{"formula": "NaK2BN2", "sg": "C2/m", "xc": "HSE06 hybrid DFT", "calculated minimum direct band gap [eV]": 2.96, "mass density [g/cc]": 2.27, "decomposition energy (negative if stable) [meV per atom]": 36}
{"formula": "TlNa3F6", "sg": "P-31c", "xc": "HSE06 hybrid DFT", "calculated minimum direct band gap [eV]": 5.60}